Q: What does r2SCAN meta-GGA give for OsSi (Pm-3m) (remark: not checked against measurements)?
A: The bulk ballistic conductance per unit area along [100] at 300 K is 0.434 ×10¹⁵ S/m².